Cd1 Cl6 In1 Na1 in P312 | PET-MAD-S 1.6+D3(BJ) (machine-learned potential) | average volume per atom 25.0 Å³ per atom
Y2Se3 in Ia-3 | MACE-MPA-0 (machine-learned potential) | lowest Γ-point phonon frequency excluding acoustic modes (imaginary reported as negative) 48.01 cm-1
CaInAlSe4 in I-4, -2% biaxial strain in the (100) plane | DFT-PBEsol | ΔE vs. the undeformed cell 3.714 meV atom⁻¹ | ⟨σ∥⟩ (tension positive) -1.087 GPa
Al3 In1 P1 Sb3 in Pmm2 | DFT (r2SCAN) | formation enthalpy -0.30 eV/atom
B1 In4 Sb5 in R-3m | hybrid DFT (HSE06) | formation enthalpy 0.29 eV/atom
Co2WGe3 in P-4m2 | DFT-PBEsol | average volume per atom 14.5 Å³ per atom
Cd1 Ge1 Li2 Te4 in I-42m | PET-OMat-S (machine-learned potential) | average volume per atom 31.9 Å³ per atom
Ga2 Hf1 Zn1 in P4/mmm | hybrid DFT (HSE06) | average volume per atom 16.4 Å³ per atom
Cd2 Fe3 In1 in P4/mmm | DFT (r2SCAN) | mean density of states in a window of roughly ±0.2 eV centred on EF 0.503 states/eV per atom | spin polarization near EF -47.51 % | maximum site-projected spin moment 3.064 μB | orbital moment of the most magnetic element 0.052 μB
Al2 Se5 in C2/m, at a pressure of 3 GPa | r²SCAN+D3(BJ) | lattice parameter a 12.13 Å | unit-cell edge length b 3.723 Å | lattice parameter c 8.580 Å | mass density 4.725 g/cm3 | mean NN distance 2.394 Å | d_min(Al–first shell) 2.321 Å
Co1 Ge2 Ni2 Ti1 in P4mm | optB86b-vdW (remark: doubtful: it includes the strain energy of another functional's geometry) | formation enthalpy -0.30 eV/atom
CrPd8 in I4/mmm, spins alternating (110) planes | DFT-PBEsol | average volume per atom 14.3 Å³ per atom